DFT results

| compound | space group | case | theory | average nearest-neighbor distance ⟨dNN⟩ [Å] | film thickness (nucleus to nucleus) [Å] | shortest interatomic contact [Å] |
|---|---|---|---|---|---|---|
| tetragonal Ti4Pd4Zn | I4/mmm, no. 139 | (001) face, thickness t = 7.6 Å | r²SCAN | 2.661 | 5.719 | 2.631 |